DFT results

lanthanum yttrium sulfide La5YS6 (space group C2/m) / DFT-r2SCAN / imaginary part of the interband dielectric function at 0.5 eV: 14 / imaginary part of the interband dielectric function at 0.75 eV: 6.1 / imaginary part of the interband dielectric function at 1 eV: 3.3 / imaginary part of the interband dielectric function at 1.25 eV: 2.2 / imaginary part of the interband dielectric function at 1.5 eV: 1.9 / imaginary part of the interband dielectric function at 2 eV: 1.7